First-principles data

amorphous InGaZnO4 cooled from the melt at 270 K/ps, O atom (bonded to 1 In, 1 Ga and 1 Zn; 3.00 Å from the defect) at interstitial H (charge +1; as a hydroxyl; nearest metals In at 2.5 Å, Zn at 2.5 Å, Zn at 2.7 Å, Zn at 2.7 Å and In at 2.7 Å)
functional: LAK on r2SCAN geometries
remark: such values missed their lab check; a learned potential made the glass
quadrupole coupling C_Q of ¹⁷O: 4.66 MHz